Computed values

Compound  Functional  Remark  p-type Schottky barrier height [eV]
largely disordered CaMo gate on Al2O3, with 2 O/nm² at the interface  r2SCAN with HSE06 band edges  a learned potential made the glass; doubtful  5.202